First-principles data

According to ωB97M-V/SMD//B3LYP-D4, the aqueous cleavage of the Sc-N bond of Sc(OH)2(H2O)-NHSc(OH)2(H2O) (a cluster model of ScN) by OH⁻ (3 further explicit waters, etchant at 1 mol/L, hydrolysis) (remark: this method missed its lab check; includes the metal's uptake of water; the metal may hold too few waters; forms with a further bridge, which can be much lower, were left out) has a Gibbs energy of the reactant complex relative to the separated reactants (25 °C) of -81.9 kJ/mol, a Gibbs energy of the transition state relative to the separated reactants (Sc-N breaks and H transfer, 25 °C) of -37.9 kJ/mol and a Gibbs energy of the product complex relative to the separated reactants (25 °C) of -113.4 kJ/mol.
At the r2SCAN-D4/SMD//B3LYP-D4 level, the wet-etch step in which aqueous HF2⁻ cleaves the Si-Si bond of SiH2-SiH2 in the SiH2(SiH2)4 ring representing amorphous silicon (microsolvated by 3 extra waters, 1 mol/L etchant, associative route) (remark: this method missed its lab check) shows a Gibbs energy of the reactant complex relative to the separated reactants (25 °C) of 30.0 kJ/mol, a Gibbs energy of the first transition state relative to the separated reactants (Si-F forms and 2 H transfers, 25 °C) of 60.1 kJ/mol, a Gibbs energy of the first intermediate relative to the separated reactants (adduct, 25 °C) of 51.0 kJ/mol, a Gibbs energy of the second intermediate relative to the separated reactants (with the bond broken and a new group on the center, 25 °C) of 82.9 kJ/mol and a Gibbs energy of the product complex relative to the separated reactants (25 °C) of -57.3 kJ/mol.
According to PBE0-D3(BJ)/SMD//B3LYP-D4, Ge–Si bond cleavage in Ge(SiH3)2(OH)-SiH3 (a cluster model of SiGe) by HF in aqueous solution (adduct-free direct pathway, 1 M etchant, 3 added explicit waters) (remark: this method missed its lab check) has a Gibbs energy of the reactant complex relative to the separated reactants (25 °C) of 13.6 kJ/mol, a Gibbs energy of the transition state relative to the separated reactants (Ge-F forms, Ge-Si breaks and 2 H transfers, 25 °C) of 156.0 kJ/mol and a Gibbs energy of the product complex relative to the separated reactants (25 °C) of 10.0 kJ/mol.
At the ωB97M-V/SMD//B3LYP-D4 level, the aqueous cleavage of the Si-H bond of Si(SiH3)3-H (a cluster model of silicon) by acid hydrolysis with H3O⁺ (3 further explicit waters, etchant at 1 mol/L, direct path with no adduct) (remark: this method missed its lab check; probably too high, as the hydronium must stay beside the bond) shows a Gibbs energy of the reactant complex relative to the separated reactants (25 °C) of 35.7 kJ/mol, a Gibbs energy of the transition state relative to the separated reactants (Si-O forms, Si-H breaks and 3 H transfers, 25 °C) of 137.2 kJ/mol and a Gibbs energy of the product complex relative to the separated reactants (25 °C) of 7.9 kJ/mol.
According to LC-ωPBE-D3(BJ)/SMD//B3LYP-D4, the aqueous cleavage of the W-O bond of WO2(OH)-OWO2OH (a cluster model of WO3) by two HF (3 further explicit waters, etchant at 1 mol/L, its parts already together, a path on which the metal first binds the new group) (remark: this method missed its lab check; includes the metal's uptake of water; the metal may hold too few waters; forms with a further bridge, which can be much lower, were left out) has a Gibbs energy of the reactant complex relative to the separated reactants (25 °C) of 11.4 kJ/mol, a Gibbs energy of the first intermediate relative to the separated reactants (with the bond whole and a new group other than water on the metal, 25 °C) of -44.5 kJ/mol, a Gibbs energy of the second transition state relative to the separated reactants (3 H transfers, 25 °C) of -1.2 kJ/mol, a Gibbs energy of the second intermediate relative to the separated reactants (with the bond whole and a new group other than water on the metal, 25 °C) of -14.5 kJ/mol and a Gibbs energy of the product complex relative to the separated reactants (25 °C) of -8.9 kJ/mol.
At the LC-ωPBE-D3(BJ)/SMD//B3LYP-D4 level, the aqueous oxidation of the Si-H bond of SiH(SiH3)2-H (a cluster model of silicon) by H2O2 with F⁻ (3 extra waters included explicitly, relative to the preassociated etchant at 1 M, multistep oxidation path) (remark: this method missed its lab check) shows a Gibbs energy of the reactant complex relative to the separated reactants (25 °C) of 20.5 kJ/mol, a Gibbs energy of the first transition state relative to the separated reactants (Si-F forms, 25 °C) of 66.1 kJ/mol, a Gibbs energy of the intermediate relative to the separated reactants (adduct, 25 °C) of 60.9 kJ/mol, a Gibbs energy of the second transition state relative to the separated reactants (H-O forms, Si-H breaks, O-O breaks and H transfer, 25 °C) of 148.9 kJ/mol and a Gibbs energy of the product complex relative to the separated reactants (25 °C) of -387.8 kJ/mol.
At the r2SCAN-D4/SMD//B3LYP-D4 level, the wet-etch step in which aqueous NH3 cleaves the Si-H bond on silicon (modeled as the cluster Si(SiH3)3-H) (adduct-free direct pathway, 1 M etchant, 3 added explicit waters) (remark: this method missed its lab check) shows a Gibbs energy of the reactant complex relative to the separated reactants (25 °C) of 33.1 kJ/mol, a Gibbs energy of the first transition state relative to the separated reactants (Si-N forms and Si-H breaks, 25 °C) of 157.7 kJ/mol, a Gibbs energy of the intermediate relative to the separated reactants (with the bond broken and a new group on the center, 25 °C) of 147.1 kJ/mol and a Gibbs energy of the product complex relative to the separated reactants (25 °C) of 24.8 kJ/mol.
At the ωB97M-V/SMD//B3LYP-D4 level, the Si-H cleavage reaction between the OH⁻ anion and SiGe in aqueous media (cluster model: Si(GeH3)3-H) (microsolvated by 3 extra waters, 1 mol/L etchant, associative route) (remark: this method missed its lab check) shows a Gibbs energy of the reactant complex relative to the separated reactants (25 °C) of 31.3 kJ/mol, a Gibbs energy of the first transition state relative to the separated reactants (Si-O forms, 25 °C) of 54.9 kJ/mol, a Gibbs energy of the first intermediate relative to the separated reactants (adduct, 25 °C) of 27.2 kJ/mol, a Gibbs energy of the second transition state relative to the separated reactants (Si-H breaks, 25 °C) of 78.4 kJ/mol, a Gibbs energy of the second intermediate relative to the separated reactants (with the bond broken and a new group on the center, 25 °C) of 63.8 kJ/mol and a Gibbs energy of the product complex relative to the separated reactants (25 °C) of -57.2 kJ/mol.
According to r2SCAN-D4/SMD//B3LYP-D4, Si–O bond cleavage in Si(OSiH3)2(OH)-OSiH3 (a cluster model of SiO2) by NH3 in aqueous solution (microsolvated by 3 extra waters, 1 mol/L etchant, associative route) (remark: this method missed its lab check) has a Gibbs energy of the reactant complex relative to the separated reactants (25 °C) of 0.7 kJ/mol, a Gibbs energy of the first transition state relative to the separated reactants (Si-N forms, 25 °C) of 57.6 kJ/mol, a Gibbs energy of the first intermediate relative to the separated reactants (adduct, 25 °C) of 43.0 kJ/mol, a Gibbs energy of the second transition state relative to the separated reactants (Si-O forms, 25 °C) of 82.6 kJ/mol, a Gibbs energy of the second intermediate relative to the separated reactants (adduct, 25 °C) of 75.9 kJ/mol and a Gibbs energy of the third transition state relative to the separated reactants (2 H transfers, 25 °C) of 100.9 kJ/mol.
At the DLPNO-CCSD(T)/CBS//B3LYP-D4 plus ωB97M-V/SMD solvation level, silicon–hydrogen bond cleavage by the OH⁻ ion in water for silicon modeled as a SiH2(SiH3)-H cluster (microsolvated by 3 extra waters, 1 mol/L etchant, associative route) (remark: this method missed its lab check) shows a Gibbs energy of the reactant complex relative to the separated reactants (25 °C) of 30.0 kJ/mol, a Gibbs energy of the first transition state relative to the separated reactants (Si-O forms, 25 °C) of 55.3 kJ/mol, a Gibbs energy of the first intermediate relative to the separated reactants (adduct, 25 °C) of 42.1 kJ/mol, a Gibbs energy of the second transition state relative to the separated reactants (Si-H breaks, 25 °C) of 73.8 kJ/mol, a Gibbs energy of the second intermediate relative to the separated reactants (with the bond broken and a new group on the center, 25 °C) of 59.3 kJ/mol and a Gibbs energy of the product complex relative to the separated reactants (25 °C) of -62.6 kJ/mol.
At the LC-ωPBE-D3(BJ)/SMD//B3LYP-D4 level, Ge-Ge bond oxidation by aqueous peracetic acid (Ge cluster model GeHF2-GeH3) (extra explicit H2O: 3, etchant: 1 mol/L, reaction type: multistep oxidation) (remark: this method missed its lab check) shows a Gibbs energy of the reactant complex relative to the separated reactants (25 °C) of 20.9 kJ/mol, a Gibbs energy of the intermediate relative to the separated reactants (adduct, 25 °C) of 48.2 kJ/mol, a Gibbs energy of the second transition state relative to the separated reactants (2 Ge-O bonds form, Ge-Ge breaks and O-O breaks, 25 °C) of 137.4 kJ/mol and a Gibbs energy of the product complex relative to the separated reactants (25 °C) of -360.3 kJ/mol.
According to ωB97M-V/C-PCM//B3LYP-D4, the aqueous oxidation of the Si-H bond of Si(SiH3)3-H (a cluster model of silicon) by H2O2 with NH3 (3 extra waters included explicitly, relative to the preassociated etchant at 1 M, multistep oxidation path) (remark: this method missed its lab check) has a Gibbs energy of the reactant complex relative to the separated reactants (25 °C) of 38.7 kJ/mol, a Gibbs energy of the first transition state relative to the separated reactants (Si-O forms, 25 °C) of 74.8 kJ/mol, a Gibbs energy of the intermediate relative to the separated reactants (adduct, 25 °C) of 62.4 kJ/mol and a Gibbs energy of the product complex relative to the separated reactants (25 °C) of -373.1 kJ/mol.
At the DLPNO-CCSD(T)/CBS//B3LYP-D4 plus ωB97M-V/SMD solvation level, the neutral aqueous hydrolysis of SiH3-F at the Si–F bond (associative pathway in pure water, 3 extra explicit H2O) (remark: this method missed its lab check) shows a Gibbs energy of the reactant complex relative to the separated reactants (25 °C) of 22.2 kJ/mol, a Gibbs energy of the first intermediate relative to the separated reactants (adduct, 25 °C) of 21.8 kJ/mol, a Gibbs energy of the second intermediate relative to the separated reactants (adduct, 25 °C) of 78.5 kJ/mol and a Gibbs energy of the product complex relative to the separated reactants (25 °C) of 31.7 kJ/mol.
At the ωB97M-V/SMD//B3LYP-D4 level, Si–N bond cleavage by F⁻ in the silicon nitride cluster model Si(OH)3-NHSi(OH)3 in aqueous solution (microsolvated by 3 extra waters, 1 mol/L etchant, associative route) (remark: this method missed its lab check) shows a Gibbs energy of the reactant complex relative to the separated reactants (25 °C) of 7.5 kJ/mol, a Gibbs energy of the first transition state relative to the separated reactants (Si-F forms, 25 °C) of 32.3 kJ/mol, a Gibbs energy of the first intermediate relative to the separated reactants (adduct, 25 °C) of 19.5 kJ/mol, a Gibbs energy of the second transition state relative to the separated reactants (H transfer, 25 °C) of 52.1 kJ/mol, a Gibbs energy of the second intermediate relative to the separated reactants (adduct, 25 °C) of 11.4 kJ/mol and a Gibbs energy of the third transition state relative to the separated reactants (Si-N breaks and H transfer, 25 °C) of 27.5 kJ/mol.
According to r2SCAN-D4/SMD//B3LYP-D4, the aqueous cleavage of the Si-N bond of Si(NHSiH3)3-NH2 (a cluster model of silicon nitride) by water (helped by acetic acid) (microsolvated by 3 extra waters, 1 mol/L etchant, associative route) (remark: this method missed its lab check) has a Gibbs energy of the reactant complex relative to the separated reactants (25 °C) of -8.8 kJ/mol, a Gibbs energy of the first transition state relative to the separated reactants (Si-O forms, 25 °C) of 35.4 kJ/mol, a Gibbs energy of the first intermediate relative to the separated reactants (adduct, 25 °C) of 12.3 kJ/mol, a Gibbs energy of the second intermediate relative to the separated reactants (adduct, 25 °C) of 6.4 kJ/mol and a Gibbs energy of the product complex relative to the separated reactants (25 °C) of -65.3 kJ/mol.
According to DLPNO-CCSD(T)/CBS//B3LYP-D4 plus ωB97M-V/SMD solvation, H3PO4-mediated Si–O bond cleavage of Si(OH)3-OH in water (microsolvated by 3 extra waters, 1 mol/L etchant, associative route) (remark: this method missed its lab check) has a Gibbs energy of the reactant complex relative to the separated reactants (25 °C) of 18.9 kJ/mol, a Gibbs energy of the first transition state relative to the separated reactants (Si-O forms, 25 °C) of 61.0 kJ/mol, a Gibbs energy of the first intermediate relative to the separated reactants (adduct, 25 °C) of 59.0 kJ/mol, a Gibbs energy of the second transition state relative to the separated reactants (H transfer, 25 °C) of 68.3 kJ/mol, a Gibbs energy of the second intermediate relative to the separated reactants (adduct, 25 °C) of 46.0 kJ/mol and a Gibbs energy of the third transition state relative to the separated reactants (Si-O breaks, 25 °C) of 49.3 kJ/mol.
At the r2SCAN-D4/SMD//B3LYP-D4 level, aqueous-phase scission of the yttrium–oxygen bond in YCl2(H2O)-OY(OH)2(H2O) (a molecular model for Y2O3) by the HF2⁻ ion (with 3 extra explicit water molecules and 1 M etchant, route where the new group first attaches to the metal) (remark: this method missed its lab check; includes the metal's uptake of water; the metal may hold too few waters; forms with a further bridge, which can be much lower, were left out) shows a Gibbs energy of the reactant complex relative to the separated reactants (25 °C) of -107.7 kJ/mol, a Gibbs energy of the first transition state relative to the separated reactants (Y-F forms, 25 °C) of -92.4 kJ/mol, a Gibbs energy of the first intermediate relative to the separated reactants (with the bond whole and a new group other than water on the metal, 25 °C) of -139.8 kJ/mol, a Gibbs energy of the second transition state relative to the separated reactants (Y-F forms, 25 °C) of -104.8 kJ/mol, a Gibbs energy of the second intermediate relative to the separated reactants (with the bond whole and a new group other than water on the metal, 25 °C) of -164.9 kJ/mol and a Gibbs energy of the third transition state relative to the separated reactants (2 H transfers, 25 °C) of -141.0 kJ/mol.
According to PBE0-D3(BJ)/SMD//B3LYP-D4, the aqueous oxidation of the Si-H bond of Si(BH3⁻)(SiH3)(OH)-H (a cluster model of silicon with boron) by H2O2 (3 further explicit waters, etchant at 1 mol/L, one-step oxidation) (remark: this method missed its lab check) has a Gibbs energy of the reactant complex relative to the separated reactants (25 °C) of 19.0 kJ/mol, a Gibbs energy of the transition state relative to the separated reactants (Si-O forms, H-O forms, Si-H breaks, O-O breaks and 4 H transfers, 25 °C) of 111.3 kJ/mol and a Gibbs energy of the product complex relative to the separated reactants (25 °C) of -416.2 kJ/mol.
At the PBE0-D3(BJ)/SMD//B3LYP-D4 level, Si–Ge bond cleavage in SiH2(OH)-Ge(GeH3)3 (a cluster model of SiGe) by HF in aqueous solution (microsolvated by 3 extra waters, 1 mol/L etchant, associative route) (remark: this method missed its lab check) shows a Gibbs energy of the reactant complex relative to the separated reactants (25 °C) of 17.4 kJ/mol, a Gibbs energy of the first transition state relative to the separated reactants (Si-F forms and 2 H transfers, 25 °C) of 55.5 kJ/mol, a Gibbs energy of the first intermediate relative to the separated reactants (adduct, 25 °C) of 55.3 kJ/mol, a Gibbs energy of the second intermediate relative to the separated reactants (with the bond broken and a new group on the center, 25 °C) of 35.9 kJ/mol, a Gibbs energy of the third transition state relative to the separated reactants (H transfer, 25 °C) of 40.3 kJ/mol and a Gibbs energy of the product complex relative to the separated reactants (25 °C) of -51.2 kJ/mol.
According to DLPNO-CCSD(T)/CBS//B3LYP-D4 plus ωB97M-V/SMD solvation, Si-O bond cleavage in Si(OH)3-OB(OH)2 (a borosilicate glass cluster model) by F⁻ in aqueous solution (microsolvated by 3 extra waters, 1 mol/L etchant, associative route) (remark: this method missed its lab check) has a Gibbs energy of the reactant complex relative to the separated reactants (25 °C) of 12.0 kJ/mol, a Gibbs energy of the first transition state relative to the separated reactants (Si-F forms, 25 °C) of 37.7 kJ/mol, a Gibbs energy of the intermediate relative to the separated reactants (adduct, 25 °C) of 8.7 kJ/mol, a Gibbs energy of the second transition state relative to the separated reactants (Si-O breaks, 25 °C) of 46.4 kJ/mol and a Gibbs energy of the product complex relative to the separated reactants (25 °C) of 14.4 kJ/mol.
At the r2SCAN-D4/SMD//B3LYP-D4 level, Sn-O scission by NH3(aq) in Sn(CH3)(OH)2-OSn(OH)2CH3 (Sn-oxo resist cluster model) (with 3 extra explicit water molecules and 1 M etchant, route where the new group first attaches to the metal) (remark: this method missed its lab check; includes the metal's uptake of water; the metal may hold too few waters; forms with a further bridge, which can be much lower, were left out) shows a Gibbs energy of the reactant complex relative to the separated reactants (25 °C) of -9.6 kJ/mol, a Gibbs energy of the first transition state relative to the separated reactants (Sn-N forms, 25 °C) of 13.3 kJ/mol, a Gibbs energy of the first intermediate relative to the separated reactants (with the bond whole and a new group other than water on the metal, 25 °C) of -19.5 kJ/mol, a Gibbs energy of the second transition state relative to the separated reactants (2 H transfers, 25 °C) of -2.0 kJ/mol, a Gibbs energy of the second intermediate relative to the separated reactants (with the bond whole and a new group other than water on the metal, 25 °C) of -33.9 kJ/mol and a Gibbs energy of the third transition state relative to the separated reactants (Sn-O breaks, 25 °C) of -10.3 kJ/mol.
According to ωB97M-V/SMD//B3LYP-D4, the aqueous reaction of the H2F3⁻ ion with B(OH)2-OSi(OH)3 (a model cluster for borosilicate glass) that breaks the B–O bond (microsolvated by 3 extra waters, 1 mol/L etchant, associative route) (remark: this method missed its lab check) has a Gibbs energy of the reactant complex relative to the separated reactants (25 °C) of 7.8 kJ/mol, a Gibbs energy of the first transition state relative to the separated reactants (B-F forms and H transfer, 25 °C) of 34.8 kJ/mol, a Gibbs energy of the first intermediate relative to the separated reactants (adduct, 25 °C) of 7.2 kJ/mol, a Gibbs energy of the second intermediate relative to the separated reactants (adduct, 25 °C) of 20.5 kJ/mol, a Gibbs energy of the third transition state relative to the separated reactants (B-O breaks, 25 °C) of 22.8 kJ/mol and a Gibbs energy of the product complex relative to the separated reactants (25 °C) of -10.1 kJ/mol.
According to r2SCAN-D4/SMD//B3LYP-D4, the aqueous cleavage of the Ge-Sn bond of GeH2(OH)-SnH3 (a cluster model of GeSn) by HF2⁻ (3 further explicit waters, etchant at 1 mol/L, direct path with no adduct) (remark: this method missed its lab check) has a Gibbs energy of the reactant complex relative to the separated reactants (25 °C) of 18.1 kJ/mol, a Gibbs energy of the first intermediate relative to the separated reactants (with the bond broken and a new group on the center, 25 °C) of 79.4 kJ/mol, a Gibbs energy of the second transition state relative to the separated reactants (Ge-F forms and H transfer, 25 °C) of 75.7 kJ/mol, a Gibbs energy of the second intermediate relative to the separated reactants (with the bond broken and a new group on the center, 25 °C) of 77.2 kJ/mol, a Gibbs energy of the third transition state relative to the separated reactants (H transfer, 25 °C) of 87.0 kJ/mol and a Gibbs energy of the product complex relative to the separated reactants (25 °C) of 14.8 kJ/mol.
According to LC-ωPBE-D3(BJ)/SMD//B3LYP-D4, Ge–S bond cleavage in GeH2(OH)-SGeH3 (a cluster model of GeS2) by HBr in aqueous solution (extra explicit H2O: 3, etchant: 1 mol/L, preassociated, pathway: direct, no adduct) (remark: this method missed its lab check) has a Gibbs energy of the reactant complex relative to the separated reactants (25 °C) of 10.1 kJ/mol, a Gibbs energy of the transition state relative to the separated reactants (Ge-Br forms, Ge-S breaks and H transfer, 25 °C) of 72.4 kJ/mol and a Gibbs energy of the product complex relative to the separated reactants (25 °C) of 34.4 kJ/mol.
According to r2SCAN-D4/SMD//B3LYP-D4, the aqueous cleavage of the Ge-Ge bond of GeH2(GeH3)-GeH3 (a cluster model of germanium) by HF with acetic acid (extra explicit H2O: 3, etchant: 1 mol/L, preassociated, pathway: direct, no adduct) (remark: this method missed its lab check) has a Gibbs energy of the reactant complex relative to the separated reactants (25 °C) of 28.4 kJ/mol, a Gibbs energy of the transition state relative to the separated reactants (Ge-F forms, Ge-Ge breaks and 2 H transfers, 25 °C) of 151.9 kJ/mol and a Gibbs energy of the product complex relative to the separated reactants (25 °C) of 39.4 kJ/mol.
At the r2SCAN-D4/SMD//B3LYP-D4 level, the cleavage of the SiF2-Si backbond by F⁻ in water on an edge of the H-capped Si10 cage model of Si(100) (microsolvated by 3 extra waters, 1 mol/L etchant, associative route) (remark: this method missed its lab check) shows a Gibbs energy of the reactant complex relative to the separated reactants (25 °C) of 31.8 kJ/mol, a Gibbs energy of the first intermediate relative to the separated reactants (adduct, 25 °C) of -5.7 kJ/mol, a Gibbs energy of the second transition state relative to the separated reactants (Si-O forms and Si-Si breaks, 25 °C) of 38.9 kJ/mol, a Gibbs energy of the second intermediate relative to the separated reactants (with the bond broken and a new group on the center, 25 °C) of 17.9 kJ/mol, a Gibbs energy of the third transition state relative to the separated reactants (H transfer, 25 °C) of 13.4 kJ/mol and a Gibbs energy of the product complex relative to the separated reactants (25 °C) of -99.4 kJ/mol.
According to ωB97M-V/SMD//B3LYP-D4, the aqueous cleavage of the Si-N bond of Si(NHSiH3)(OH)2-NHSiH3 (a cluster model of silicon nitride) by H3PO4 (3 further explicit waters, etchant at 1 mol/L, associative path) (remark: this method missed its lab check) has a Gibbs energy of the reactant complex relative to the separated reactants (25 °C) of 26.1 kJ/mol, a Gibbs energy of the first transition state relative to the separated reactants (Si-O forms, 25 °C) of 42.8 kJ/mol, a Gibbs energy of the intermediate relative to the separated reactants (adduct, 25 °C) of 1.2 kJ/mol, a Gibbs energy of the second transition state relative to the separated reactants (Si-N breaks, 25 °C) of 17.5 kJ/mol and a Gibbs energy of the product complex relative to the separated reactants (25 °C) of -35.1 kJ/mol.
According to PBE0-D3(BJ)/SMD//B3LYP-D4, the oxidation by aqueous Cl2 of the Si–Si bond in silicon modeled as a SiH2(SiH3)–SiH3 cluster (microsolvated by 3 additional waters, 1 mol/L etchant, concerted oxidation) (remark: this method missed its lab check) has a Gibbs energy of the reactant complex relative to the separated reactants (25 °C) of 24.5 kJ/mol, a Gibbs energy of the transition state relative to the separated reactants (Si-O forms, Si-Cl forms, Si-Si breaks, Cl-Cl breaks and 2 H transfers, 25 °C) of 86.0 kJ/mol and a Gibbs energy of the product complex relative to the separated reactants (25 °C) of -334.7 kJ/mol.
At the r2SCAN-D4/SMD//B3LYP-D4 level, the reaction in which H2O2 in water oxidizes the indium–antimony bond of the InSb model cluster In(OH)2(H2O)-SbH2 (extra explicit H2O: 3, etchant: 1 mol/L, reaction type: multistep oxidation) (remark: this method missed its lab check; includes the metal's uptake of water; the metal may hold too few waters) shows a Gibbs energy of the reactant complex relative to the separated reactants (25 °C) of -20.1 kJ/mol, a Gibbs energy of the first transition state relative to the separated reactants (In-O forms and 2 H transfers, 25 °C) of -1.4 kJ/mol, a Gibbs energy of the intermediate relative to the separated reactants (with the bond whole and a new group other than water on the metal, 25 °C) of -21.8 kJ/mol, a Gibbs energy of the second transition state relative to the separated reactants (Sb-O forms, In-Sb breaks, O-O breaks and H transfer, 25 °C) of 41.9 kJ/mol and a Gibbs energy of the product complex relative to the separated reactants (25 °C) of -298.7 kJ/mol.
At the ωB97M-V/C-PCM//B3LYP-D4 level, the aqueous cleavage of the Si-N bond of Si(NH2)2-NH in the ring Si(NH2)2NH(SiH2NH) (a cluster model of silicon nitride) by acid hydrolysis with H3O⁺ (3 further explicit waters, etchant at 1 mol/L, associative path) (remark: this method missed its lab check) shows a Gibbs energy of the reactant complex relative to the separated reactants (25 °C) of -17.4 kJ/mol, a Gibbs energy of the first transition state relative to the separated reactants (Si-O forms, 25 °C) of -2.5 kJ/mol, a Gibbs energy of the first intermediate relative to the separated reactants (adduct, 25 °C) of -8.0 kJ/mol, a Gibbs energy of the second intermediate relative to the separated reactants (adduct, 25 °C) of -1.2 kJ/mol, a Gibbs energy of the third intermediate relative to the separated reactants (adduct, 25 °C) of -67.2 kJ/mol and a Gibbs energy of the fourth transition state relative to the separated reactants (2 H transfers, 25 °C) of -45.9 kJ/mol.
According to r2SCAN-D4/SMD//B3LYP-D4, the aqueous oxidation of the Si-Si bond of Si(SiH3)(NH2)(OH)-SiH3 (a cluster model of silicon with nitrogen) by peracetic acid (3 further explicit waters, etchant at 1 mol/L, multistep oxidation) (remark: this method missed its lab check) has a Gibbs energy of the reactant complex relative to the separated reactants (25 °C) of 9.7 kJ/mol, a Gibbs energy of the first transition state relative to the separated reactants (Si-O forms, 25 °C) of 33.8 kJ/mol, a Gibbs energy of the intermediate relative to the separated reactants (adduct, 25 °C) of -15.6 kJ/mol, a Gibbs energy of the second transition state relative to the separated reactants (2 Si-O bonds form, Si-Si breaks and O-O breaks, 25 °C) of -16.7 kJ/mol and a Gibbs energy of the product complex relative to the separated reactants (25 °C) of -536.5 kJ/mol.
At the r2SCAN-D4/SMD//B3LYP-D4 level, the reaction of the silicon oxynitride model cluster SiF3-OSi(NH2)3 with aqueous F⁻ to break the Si–O bond (microsolvated by 3 extra waters, 1 mol/L etchant, associative route) (remark: this method missed its lab check) shows a Gibbs energy of the reactant complex relative to the separated reactants (25 °C) of 30.2 kJ/mol, a Gibbs energy of the first intermediate relative to the separated reactants (adduct, 25 °C) of -27.4 kJ/mol, a Gibbs energy of the second transition state relative to the separated reactants (Si-O forms, 25 °C) of -2.5 kJ/mol, a Gibbs energy of the second intermediate relative to the separated reactants (adduct, 25 °C) of -21.2 kJ/mol, a Gibbs energy of the third transition state relative to the separated reactants (H transfer, 25 °C) of -23.4 kJ/mol and a Gibbs energy of the third intermediate relative to the separated reactants (adduct, 25 °C) of -35.1 kJ/mol.